Calculated properties

r2SCAN predicts that Tl-1212 Cu2PrBa2TlO7 has a M_tot (excl. 4f) of 0.00 μB per formula unit. r2SCAN predicts that the Tm-Mn compound Tm6Mn23 [Fm-3m, #225] has a M_tot (excl. 4f) of 34.78 μB per formula unit, a magnetization excluding 4f moments of 0.81 T and a Fermi-level spin polarization in percent (4f moments excluded) of 74. r2SCAN+rVV10 predicts that the Tb-Fe-Bi compound Tb6FeBi2 [P-62m, #189] has a M_tot (excl. 4f) of 0.00 μB per formula unit. r2SCAN predicts that erbium cobalt boride (ErCo3B2) [P6/mmm, #191] has a M_tot (excl. 4f) of 0.27 μB per formula unit, a magnetization excluding 4f moments of 0.049 T and a Fermi-level spin polarization in percent (4f moments excluded) of -5. r2SCAN gives praseodymium copper oxide (Pr4CuO7) [C2/m, #12] a M_tot (excl. 4f) of 0.00 μB per formula unit. r2SCAN+rVV10 predicts that terbium uranium selenide (TbUSe4) [C2/m, #12] has a M_tot (excl. 4f) of 0.00 μB per formula unit. r2SCAN gives Pr4Na2O2Cl9 [P2_1/m, #11] a M_tot (excl. 4f) of 1 μB per formula unit and a magnetization excluding 4f moments of 0.027 T. r2SCAN+rVV10 gives cesium promethium uranium sulfide (Cs3PmU2S6) [C2/m, #12] (remark: 4f levels left out) a M_tot (excl. 4f) of 6 μB per formula unit, a magnetization excluding 4f moments of 0.19 T and a Fermi-level spin polarization in percent (4f moments excluded) of 96. r2SCAN predicts that holmium manganese phosphide (Ho2Mn12P7) [P-6, #174] has a M_tot (excl. 4f) of 0.00 μB per formula unit. r2SCAN+rVV10 gives cesium holmium protactinium sulfide (Cs2Ho2PaS6) [C2/m, #12] a M_tot (excl. 4f) of 1 μB per formula unit and a magnetization excluding 4f moments of 0.034 T. r2SCAN predicts that Ho6Co2Al [Immm] has a M_tot (excl. 4f) of 0.00 μB per formula unit. r2SCAN gives barium praseodymium copper oxide (BaPr2CuO5) [P4/mbm, #127] a M_tot (excl. 4f) of 1 μB per formula unit and a magnetization excluding 4f moments of 0.087 T.